{"formula": "cubic C(100)/zinc-blende BeTe(100)", "xc": "r2SCAN+rVV10", "work of separation [J/m²]": 2.63, "shortest distance across [Å]": 1.72}
{"formula": "fcc Pt(111)/trigonal SiO₂(011̄1)", "xc": "r2SCAN+rVV10", "remark": "this method failed a lab check: work of separation", "work of separation [J/m²]": 1.13}
{"formula": "Pnma SnS(100) on Pnnm InS(100), fit 3", "xc": "r2SCAN+rVV10 with HSE06 band edges", "valence offset (film less substrate) [eV]": 1.92, "conduction offset (film less substrate) [eV]": 1.26}
{"formula": "hexagonal Zn(0001) deposited on rhombohedral FeBO₃(0001)", "xc": "r2SCAN+rVV10 with HSE06 band edges", "remark": "this method failed a lab check: a barrier's change between two metals on one substrate", "electron barrier [eV]": 0.990, "hole barrier [eV]": 2.74}
{"formula": "hexagonal YGa₂(0001) deposited on cubic InAs(111)A", "xc": "r2SCAN+rVV10 with HSE06 band edges", "remark": "this method failed a lab check: a barrier's change between two metals on one substrate", "electron barrier [eV]": -0.480, "hole barrier [eV]": 0.771}
{"formula": "tetragonal BaCu₂O₂(100) covered by cubic K₂PdCl₆(111)", "xc": "r2SCAN+rVV10 with HSE06 band edges", "valence offset (film less substrate) [eV]": -0.955, "conduction offset (film less substrate) [eV]": -1.40}
{"formula": "α-MoB(001) deposited on cubic BP(110)", "xc": "r2SCAN+rVV10 with HSE06 band edges", "remark": "this method failed a lab check: a barrier's change between two metals on one substrate", "electron barrier [eV]": 0.937, "hole barrier [eV]": 1.01}
{"formula": "P6/mmm MgB2(10-11) on P42/mnm TaO2(110)", "xc": "r2SCAN+rVV10", "work of separation [J/m²]": 1.85, "shortest distance across [Å]": 1.48, "contact potential [eV]": 0.164}